Simulation summary

Formula & Symmetry & System & Theory & Remark & Result \\
\hline
intermetallic Au₂AgSn & P6̄m2 & on the lattice of Au2CuSn & GGA-PBEsol & - & average nearest-neighbor distance 2.680 Å; mean distance between the silver site and the 6 closest atoms 2.672 Å \\
Ge₃SSe₃Sn & Pm & +1.5% uniaxial strain along [001] & HSE06@PBE & - & computed VBM–CBM gap 1.01 eV \\
cobalt nickel silicide CoNi₂Si₆ & P3̄m1 & - & GGA-PBE & - & heat of formation -0.41 eV atom⁻¹ \\
BGaSb₂ & R3m & - & PBE+D3(BJ) & - & electronic DOS in a window of about ±0.2 eV centered on the Fermi energy 0.053 states/eV per atom \\
cadmium ruthenium phosphide CdRuP₂ & R3m & - & SevenNet-0 (machine-learned potential) & doubtful: it relaxed to a cell whose proportions differ from the given one's by over 8% & heat of formation -0.11 eV atom⁻¹ \\
lanthanum telluride LaTe₃ & - & atomically thin sheet & r²SCAN & without LO-TO splitting & highest-frequency Γ mode without LO–TO splitting 208 1/cm \\
gallium scandium aluminum oxide GaScAl₂O₆ & R3 & -0.75% biaxial strain in the (0001) plane & PET-MAD-S 1.6+D3(BJ) (machine-learned potential) & - & V/N 9.4 A^3/atom \\
cobalt palladium nickel germanide Co₂PdNiGe₄ & Pm & -0.75% biaxial strain in the (001) plane & GGA-PBEsol & - & lattice parameter a 5.357 Å; unit cell dimension b 3.335 Å; cell length c 6.038 Å; mass per unit volume 8.830 g/cm3; average nearest-neighbor distance 2.339 Å; shortest bond length from Co to its first coordination sphere 2.266 Å \\